We ran RPBE//rev-vdW-DF2 on N2H4* dissociation to NH2NH* + H* on NH/Rh(111) with 7.9 NH species/nm² (A = 1.01 nm²) (remark: the layer rearranges into a higher form than its reference, and a lower one may exist) and found that its transition-state energy relative to the separately adsorbed products is 0.24 eV, its E_TS − E(gas-phase reactant) is 1.84 eV and its ΔE_TS relative to the clean surface (gas-phase reference for both) is 1.56 eV.
We ran rev-vdW-DF2 on the reaction MoCp(CO)2* → Mo(CO)2* + (Cp)* on Mo(110) precovered with 11.4 O per nm² (1.75 nm² cell) (remark: this method missed its lab check on clean surfaces' barriers; the layer rearranges into a higher form than its reference, and a lower one may exist; the layer has a lower arrangement that the search missed; the barrier may be far too high, as the path may not begin at the reactant's lowest pose) and found that its transition-state energy relative to the separately adsorbed products is 2.26 eV.
When C2H2* → CHC* + H* on Al-precovered Al/Ni-terminated NiAl(110) (12.8 Al/nm²) (A = 0.94 nm²) is calculated with rev-vdW-DF2 (remark: this method missed its lab check on clean surfaces' barriers; an adsorbed state may be short-lived; the barrier may be too high, as the path starts above the reactants' lowest state), the transition-state energy relative to the separately adsorbed products is 0.69 eV.
When the reaction Co(CH3NC(CH3)NCH2)* → Co* + CH3NC(CH3)NCH2* on Co/Si-terminated CoSi(100) precovered with 6.8 SiCl per nm² (A = 1.17 nm²) is calculated with rev-vdW-DF2 (remark: this method missed its lab check on clean surfaces' barriers; the layer rearranges into a higher form than its reference, and a lower one may exist; an adsorbed state may be short-lived; the layer has a lower arrangement that the search missed; the saddle has no imaginary mode on a rigid slab; the layer rearranges into a lower form than its reference), the transition-state energy relative to the separately adsorbed products is 0.69 eV.
We ran optB88-vdW//rev-vdW-DF2 on the dissociation of adsorbed O2 into 2 O adatoms on Si-terminated tetragonal MoSi2(112) at an initial O coverage of 7.3 nm⁻² (A = 1.24 nm²) (remark: the same calculation in rev-vdW-DF2 missed its lab check on clean surfaces' barriers; the surface itself rearranges; the layer rearranges into a lower form than its reference; the layer has a lower arrangement that the search missed; counts from the reactant's rearranged layer; the top may be too high, as its layer is in a higher form than the reactant's; may include a further rebuilding of the surface) and found that its transition-state energy relative to the separately adsorbed products is 6.17 eV.
When the reaction HCOOH* → HCO* + OH* on Ru(0001) precovered with 1.3 (EtCp) per nm² (1.59 nm² cell) is calculated with r2SCAN+rVV10//rev-vdW-DF2 (remark: the same calculation in rev-vdW-DF2 missed its lab check on clean surfaces' barriers; an adsorbed state may be short-lived), the transition-state energy relative to the separately adsorbed products is 0.94 eV.
When the reaction CO2* → CO* + O* on Ir(111) precovered with 5.8 O per nm² (1.03 nm² cell) is calculated with RPBE//rev-vdW-DF2 (remark: the barrier may be too high, as the path starts above the reactants' lowest state), the transition-state energy relative to the separately adsorbed products is 1.15 eV, the E_TS − E(gas-phase reactant) is 1.51 eV and the ΔE_TS relative to the clean surface (gas-phase reference for both) is 0.42 eV.
We ran rev-vdW-DF2 on the dissociation of CHC(CH)N* into CHCCH* and N* on the Si-terminated CoSi2(111) surface precovered with 16.1 Si atoms/nm² (A = 1.12 nm²) (remark: this method missed its lab check on clean surfaces' barriers; the surface itself rearranges; the products may have a lower form, or attract) and found that its transition-state energy relative to the separately adsorbed products is 1.24 eV.
When the reaction cyclo[CCHCHCHCH]* → cyclo[CCCHCHCH]* + H* on Al/Sc-terminated Al3Sc(111) precovered with 13.8 Al per nm² (A = 1.16 nm²) is calculated with optB88-vdW//rev-vdW-DF2 (remark: the same calculation in rev-vdW-DF2 missed its lab check on clean surfaces' barriers; the surface itself rearranges; an adsorbed state may be short-lived), the transition-state energy relative to the separately adsorbed products is 0.84 eV.
When RuCl(CO)_ad → RuCl_ad + CO_ad on I-precovered RuAl(100) (Al-term., 5.6 I_ad/nm²) (A = 1.07 nm²) is calculated with optB88-vdW//rev-vdW-DF2 (remark: the same calculation in rev-vdW-DF2 missed its lab check on clean surfaces' barriers; the surface itself rearranges; the barrier may be too high, as the path starts above the reactants' lowest state; the saddle has no imaginary mode on a rigid slab), the transition-state energy relative to the separately adsorbed products is 0.84 eV.
When the reaction Si2H6* → 2 SiH3* on Si-terminated C54-TiSi2(111) precovered with 3.7 N(CH3)2 per nm² (A = 1.36 nm²) is calculated with r2SCAN+rVV10//rev-vdW-DF2 (remark: the same calculation in rev-vdW-DF2 missed its lab check on clean surfaces' barriers; the layer rearranges into a higher form than its reference, and a lower one may exist), the transition-state energy relative to the separately adsorbed products is 0.89 eV and the E_TS − E(gas-phase reactant) is 0.44 eV.
We ran optB88-vdW//rev-vdW-DF2 on the reaction AlH(CH3)2* → AlH(CH3)* + CH3* on Al-terminated θ-CuAl2(001) precovered with 21.9 Cu per nm² (1.46 nm² cell) (remark: the same calculation in rev-vdW-DF2 missed its lab check on clean surfaces' barriers; the surface itself rearranges; a bond is so stretched that an adsorbate may be little more than its pieces; the layer rearranges into a lower form than its reference; an adsorbed state may be short-lived; the layer has a lower arrangement that the search missed; counts from the reactant's rearranged layer; the top may be too high, as its layer is in a higher form than the reactant's; the layer is metastable; the top lies below the separated reactants or products) and found that its transition-state energy relative to the separately adsorbed products is -0.09 eV.